First-principles data

Formula, Symmetry, Case, Theory, Remark, Result
Sr2Mg2HfScAu4, C222, -, PET-OMat-S (machine-learned potential), -, bulk modulus 57 GPa
CaAg3Ga2 intermetallic, #65, -2% biaxial strain in the (001) plane, PBEsol, -, lowest optical phonon at the zone centre (negative if imaginary) 44.20 cm⁻¹
InGa5Se6 (indium gallium selenide), #8, -, PET-OMat-S+D3(BJ) (machine-learned potential), -, shear modulus (Hill average) 17.05 GPa; Young's modulus (Hill average) 42.65 GPa; highest zone-centre vibration of the computed cell 295.8 cm⁻¹; energy of mixing from GaSe and InSe in the C2/m structure -0.404 meV/atom; Poisson's ratio (Hill average) 0.250
MnFeAuAl3 intermetallic, #139, -, HSE06, doubtful: it relaxed to a cell whose proportions differ from the given one's by over 8%, calculated band gap 0.00 eV
Al5N2SbP2, #8, -, PBEsol, -, density of states within about 0.4 eV of the Fermi level 0.112 states/eV per atom; highest zone-centre vibration of the computed cell 672.7 cm⁻¹; energy of mixing from Al5N2P3 and Al5N2Sb3 in the Imm2 structure 6.456 meV/atom
Li2Na2K4Te3Se, #42, -, r2SCAN+D4, -, mean electronic relative permittivity 3.885; long-wavelength refractive index (mean over directions) 1.971
SrAg2Sn3 intermetallic, #191, -, MS-PBEl, -, density of states within about 0.2 eV of the Fermi level 0.401 states/eV per atom
NaRuF6 (sodium ruthenium fluoride), #148, +1% biaxial strain in the (0001) plane, BLYP, -, net moment 0.38 μB per atom